{"compound": "4H-SiC", "space_group": "P63mc", "system": "interstitial Ti, 4H polytype, charge 0, spin 1, about Cs symmetry, nucleus: Ti with 6 C at 2.13 to 2.36 Å and 6 Si at 2.20 to 2.46 Å, part of the defect and with the most spin", "method": "PBEsol on HSE06 geometries", "remark": "transition-metal guests' couplings missed their lab check; the ground state is unsure; the orbital term is left out, and may be large", "titanium-47 axial hyperfine parameter b, defined by A∥ = a + 2b [MHz]": -2.61}
{"compound": "symmetric tilt grain boundary in hcp Ru with tilt axis [11̄00] and grain boundary plane (1 1 2̄ 11)", "method": "PBEsol + Landauer transport", "remark": "the same calculation in r2SCAN missed its lab check", "areal resistance [fΩ m²]": 0.695, "mean electron reflection probability [%]": 54.5, "Landauer conductance per unit cross-sectional area [×10¹⁵ S/m²]": 0.7844}
{"compound": "wurtzite GaN with Li on 2.08% of the cation sites and Zr on 4.17% of the cation sites", "system": "stress-free, one quasi-random Ga45Zr2LiN48 cell, single domain", "method": "HSE", "remark": "not checked against measurements", "e33 piezoelectric coefficient [C/m²]": 0.93, "e31 piezoelectric coefficient [C/m²]": -0.44, "e15 piezoelectric coefficient [C/m²]": -0.29, "e31,f [C/m²]": -0.70}
{"compound": "β-Si3N4", "space_group": "P63/m", "system": "Si on N's site, charge +1, on the N site with 3 Si at 1.73 Å", "method": "r²SCAN", "remark": "such values missed their lab check", "N 1s initial-state CLS (binding-energy scale, perfect-crystal reference) of one atom at a distance of 1.9 Å from the defect centre [eV]": 2.64, "initial-state N 1s core-level binding-energy shift relative to the perfect crystal, averaged over 3 atoms 2.9 Å from the defect center [eV]": 0.47, "initial-state N 1s core-level binding-energy shift relative to the perfect crystal, averaged over 3 atoms 3.0 Å from the defect center [eV]": 0.31, "initial-state ΔEB(N 1s) w.r.t. perfect crystal (avg. of 2 atoms at r = 3.3 Å from defect center, lower-valued of 2 site types at this r) [eV]": 0.56, "initial-state N 1s core-level binding energy shift relative to the pristine crystal for an atom 3.3 Å from the defect center (higher value of 2 inequivalent site types at that distance) [eV]": 0.93, "initial-state N 1s core-level binding-energy shift relative to the perfect crystal, averaged over 2 atoms 4.5 Å from the defect center [eV]": 0.69}